First-principles data

- orthorhombic TiSiO4 in Cmmm: DFT-r2SCAN transverse speed of sound in a polycrystal 6.154 km/s, elastic Debye temperature 973.9 K
- cubic francium lutetium indium iodide Fr2LuInI6 in Fm-3m: DFT-PBEsol mean electronic relative permittivity 4.492, long-wavelength refractive index (mean over directions) 2.119, birefringence (extraordinary less ordinary index) 0.000
- Ca2MnO3 in Immm: DFT-r2SCAN density 3.995 g/cm³, mean distance to the nearest neighbour 2.048 Å, lattice constant a 3.313 Å, lattice constant b 3.785 Å, lattice constant c 12.14 Å, mean distance from the Mn site to its 4 nearest neighbours 1.920 Å
- rhombohedral Cd3HgS3Se in R3m: BEEF-vdW elastic constant C33 75.45 GPa, elastic constant C44 12.40 GPa, Poisson's ratio (Hill average) 0.358, longitudinal speed of sound in a polycrystal 3.515 km/s, transverse speed of sound in a polycrystal 1.654 km/s, elastic Debye temperature 182.8 K
- AlB4N5 in I-4, at 6 GPa: DFT-r2SCAN volume 6.6 Å³ per atom
- tetragonal Ca-Mg-Au compound CaMgAu2 in P4/mmm, shear strain of +1.2% between the [100] and [001] directions: PET-MAD-S 1.6 (machine-learned potential) energy relative to the unstrained cell 0.287 meV/atom, shear stress 0.375 GPa
- rhombohedral ordered In0.625Ga0.375As in R3m: DFT-r2SCAN formation energy -0.39 eV per atom
- PtNO2F6 in Cmmm, at 1.5 GPa: DFT-r2SCAN magnetic moment 0.10 μB per atom